cubic MgZrPtAg (space group F-43m) / TM / formation energy -0.5 eV/atom
rhombohedral AsP3 (space group R3) / r2SCAN+D4 / static dielectric constant 15